Calculations on Ba2MgF6 (I4/mmm) with OFR2 yield a volume of 14.4 Å³/atom.

Calculations on ScVO3 (R3c) with BLYP yield a calculated band gap of 0.00 eV.

Calculations on MgNi3Ag2 (P-3m1) (with the lattice vectors of MgPd3Ag2) with HSE06 yield a density of states within about 0.2 eV of the Fermi level of 0.271 states/eV per atom.

With HSE06, we obtain for ordered Ga0.25Sc0.25In0.5N (Cm) ((100)-plane biaxial strain: +1%) (remark: without LO-TO splitting) a highest zone-center phonon of 622 cm-1.